HgZnSTe in R3m, no. 160 | revPBE+D3(BJ) | volume 26.6 Å³ per atom
L12 Ni3Ge in Pm-3m, at 2 GPa | GGA-PBEsol | lowest optical phonon at the zone centre (negative if imaginary) 175.8 cm⁻¹
TiMo2N3 in P-3m1, no. 164, shear strain of +4.5% between the [0001] and [11-20] directions | PET-OMat-S (machine-learned potential) | energy relative to the unstrained cell 14.71 meV/atom | shear stress 10.43 GPa
SnTeSe in Cm, no. 8 | MACE-MPA-0 (machine-learned potential) | volume 31.1 Å³ per atom
MnGeO3 in R3c, at 5 GPa | r²SCAN (remark: not the ground state) | net magnetic moment 1.00 μB per atom
orthorhombic perovskite CdSnO3 | GGA-PBE | volume 12.9 Å³ per atom
ScInO3 in R32, no. 155, +2% equibiaxial strain in (0001) | GGA-PBE | mean electron effective mass 0.33 electron masses
ZrTiO4 in Pc, no. 7, -1.2% equibiaxial strain in (010) | GGA-PBEsol | mean electron effective mass 1.78 electron masses
PdZnP4 in Pc, no. 7 | GGA-PBE (remark: doubtful: it includes the strain energy of another functional's geometry) | formation energy -0.22 eV per atom
InAlN2 in P3m1, no. 156 | PBE0 | calculated band gap 2.55 eV [lab value: Al0.5In0.5N (alloy, wurtzite, P63mc): optical gap 2.56 eV (film, sputtered on sapphire, degenerate n-type 10^20-10^21 cm-3, Burstein-Moss shifted)]
BiPS4 in Cmcm, no. 63 | r²SCAN | formation energy -0.31 eV per atom
cubic AlSb, +1.5% equibiaxial strain in (001) | GGA-PBEsol | calculated smallest direct gap 1.244 eV [lab value: unstrained AlSb (zincblende, F-43m): smallest direct gap 2.2 eV (300 K)]